Calculated properties

EAM (force field) run on Au(110) surface, film 4.3 angstroms in thickness finished: surface energy σ = 0.96 J/m2 [measured: Au (fcc, Fm-3m): mean surface energy = 1.4 J/m² (solid surface tension)]
GGA-PBEsol run on tetragonal rutile VO2(100) surface, film 4.5 angstroms in thickness finished: surface energy σ = 0.84 J/m2
GGA-PBE run on body-centered cubic K(111) surface, film 21.2 angstroms in thickness finished: surface energy σ = 0.14 J/m2 [measured: K (bcc, Im-3m): mean surface energy = 0.149 J/m²]
CHGNet 0.3.0 (machine-learned potential) run on Ag(001) surface, film 16.2 angstroms in thickness finished: surface energy σ = 0.56 J/m2 [measured: Ag (Fm-3m): mean surface energy = 1.086 J/m²]
PET-OMat-S (machine-learned potential) run on manganese cobalt oxide (Mn2CoO3) (#71), (001) slab, film 4.5 angstroms in thickness finished: surface energy σ = 1.35 J/m2
vdW-DF-C09 run on lanthanum rhodium germanide (LaRhGe3) (#107), (100) slab, film 4.4 angstroms in thickness (remark: doubtful: it includes the strain energy of another functional's geometry) finished: surface energy σ = 1.30 J/m2
GGA-PBEsol run on ordered W0.5Mo0.5(100) surface (#65), film 9.4 angstroms in thickness finished: surface energy σ = 3.95 J/m2
revPBE run on Li4RhH4 (I4/m), (001) surface, 6.0 Å film (remark: doubtful: it includes the strain energy of another functional's geometry) finished: surface energy σ = 0.62 J/m2
SevenNet-l3i5 (machine-learned potential) run on cadmium manganese telluride (CdMnTe2) (#160), (11-20) slab, film 6.9 angstroms in thickness (remark: not the ground state) finished: surface energy σ = 0.24 J/m2
r²SCAN+D3(BJ) run on ordered ZnS0.5Se0.5(11-20) surface (#156), film 5.8 angstroms in thickness finished: surface energy σ = 0.59 J/m2
GGA-PBEsol run on wurtzite MgTe (P63mc), (10-10) surface, 15.8 Å film finished: surface energy σ = 0.33 J/m2
PET-MAD-S 1.6+D3(BJ) (machine-learned potential) run on magnesium mercury zinc oxide (MgHg2Zn3O6) (#5), (100) slab, film 15.2 angstroms in thickness finished: surface energy σ = 0.88 J/m2
GGA-PBE run on HfZrO4 (I-4m2), (100) surface, 8.0 Å film (remark: doubtful: it includes the strain energy of another functional's geometry) finished: surface energy σ = 0.90 J/m2
PET-OMAD-S (machine-learned potential) run on TaSiC2(11-20) surface (#156), film 8.0 angstroms in thickness finished: surface energy σ = 2.18 J/m2
GGA-PBEsol run on Co3Cu2 (C2/m), (001) surface, 11.8 Å film finished: surface energy σ = 2.36 J/m2
PW91 run on TaNbAsP(010) surface (#44), film 3.4 angstroms in thickness (remark: doubtful: it includes the strain energy of another functional's geometry) finished: surface energy σ = 1.75 J/m2